Computed values

Within PBE0-D3(BJ)//ωB97X-D3(BJ), the process ZrCl<sub>3</sub>(O<sub>2</sub>CH)(g) + e⁻ → ZrCl<sub>2</sub>(O<sub>2</sub>CH)(g) + Cl⁺(g) + 2e⁻ (remark: not checked against measurements) is found to have a minimum energy thermochemically required for the reaction at 0 K of 17.62 eV. Within r²SCAN, Ca and Hf co-doped wurtzite AlN (8.33% and 8.33% of cation sites, respectively) ((0001) film, biaxial strain ε = -2%, one quasi-random cation arrangement in an Al<sub>40</sub>Ca<sub>4</sub>Hf<sub>4</sub>N<sub>48</sub> cell) (remark: not checked against measurements) is found to have an a-axis lattice parameter of 3.143 angstrom and a c of 5.130 angstrom. Within rev-vdW-DF2, dissociation of adsorbed SiF₂I₂ into adsorbed SiFI₂ and an adsorbed F atom on Si-terminated IrSi(011) (axes b < a < c) (remark: not checked against measurements) is found to have a reaction energy with each species adsorbed separately of -1.70 eV. electron-impact cracking of RuO<sub>2</sub>Cl<sub>2</sub> gas to RuOCl<sub>2</sub>⁺ + O + 2e⁻ was studied in r²SCAN-D4//ωB97X-D3(BJ) (remark: not checked against measurements), where its minimum energy thermochemically required for the reaction at 0 K equals 13.70 eV. Within r²SCAN, antipolar orthorhombic (Pbca) HfO2 with Al on 6.25% of the cation sites, Ti on 3.12% of the cation sites and compensating vacancies on 1.56% of the O sites (stress-free, one quasi-random Hf29Al2TiO63 cell) (remark: not checked against measurements) is found to have a total energy relative to the ferroelectric orthorhombic phase (Pca21) of -2.5 meV per formula unit. Within r²SCAN-D4/SMD//B3LYP-D4, the reaction in which water, assisted by HF, cleaves the B–F bond of [B(OH)<sub>3</sub>-F]⁻ in aqueous solution (3 additional explicit water molecules, 1 M etchant, dissociative pathway) (remark: this method missed its lab check) is found to have a G<sub>rel</sub> of the product complex (25 °C, reference: infinitely separated reactants) of 19.8 kJ/mol. an HEtCp molecule adsorbed on the (10-15) surface of ruthenium (EtCpH: 1-ethylcyclopentadiene) was studied in detailed balance with unit sticking on RPBE//rev-vdW-DF2 (remark: the same calculation in rev-vdW-DF2 missed its lab check on binding energies), where its log₁₀ of the desorption rate coefficient in s⁻¹ at 200 °C equals 4.5, its log₁₀ of the desorption rate coefficient in s⁻¹ at 300 °C equals 6.9 and its log₁₀ of the desorption rate coefficient in s⁻¹ at 400 °C equals 8.6. Within r²SCAN ΔSCF, a Zn atom (neighbours O at 1.97, 2.09, 2.13 and 2.16 Å; H at 1.65 Å; nearest metal Zn at 3.03 Å; 1.65 Å from the defect) at an O vacancy holding one H (charge +1; as H on metal; the missing O was bonded to 2 Ga and 1 Zn; nearest metals Zn at 2.2 Å, Ga at 2.2 Å, Ga at 2.4 Å, Zn at 2.8 Å and Ga at 3.2 Å) in InGaZnO<sub>4</sub> (amorphous) (remark: not checked against measurements; a learned potential made the glass; without the cell's charged background, about 0.2 eV higher per unit of positive charge) is found to have a Zn 2p XPS binding energy shift vs. the mean over Zn atoms in the defect-free film of -0.07 eV. Within r²SCAN+rVV10//rev-vdW-DF2, Al(CH₃CH(CH₂)CH₃)Cl₂* → AlCl₂* + CH₃CH(CH₂)CH₃* on RhAl(110) (mixed Al/Rh termination) (remark: this method puts whole depositions too far uphill) is found to have a reaction energy with each species adsorbed separately of 0.12 eV. The reaction NH2* + HCOOH → O2CH* + NH3 (surface group's replacement) on β-Si<sub>3</sub>N<sub>4</sub>(10-10) surface with 4.5 NH<sub>2</sub>/nm² and 4.5 NH/nm² (cell cross-section 1.32 nm² parallel to the surface) was studied in transition-state theory on RPBE//r²SCAN+rVV10 (remark: not checked against measurements; a barrierless path may exist), where its log10 of the rate coefficient in s⁻¹ for crossing the barrier out of the adsorbed state at 300 °C equals 1.3 and its log10 of the rate coefficient in s⁻¹ for crossing the barrier out of the adsorbed state at 400 °C equals 3.0. the dissociation of adsorbed CH<sub>2</sub>C(CH<sub>2</sub>)O into adsorbed CH<sub>2</sub>C(CH)O and H on Ir(111) was studied in rev-vdW-DF2, where its stretched C-H bond length in the TS geometry (bond breaking) equals 1.50 angstrom, its TS imaginary mode frequency with a frozen slab (absolute value) equals 733 1/cm, its net atomic Bader charges summed over the adsorbate in the transition state equals -0.29 e and its zero-point energy correction to the forward activation energy equals -0.16 eV. Within HSE, the N_O defect in a-In-Ga-Zn-O with a cation ratio of In:Ga:Zn = 3:2:1 (for E<sub>F</sub> at the conduction band minimum and ½N<sub>2</sub> and ½O<sub>2</sub> reservoirs, at the oxygen site formerly bound to gallium at 1.85 and 1.97 Å and indium at 2.25 and 2.63 Å) (remark: a learned potential made the glass; not checked against measurements, and a related check on crystals missed; one site in one model) is found to have an energy of formation for charge state +1 of 5.85 eV.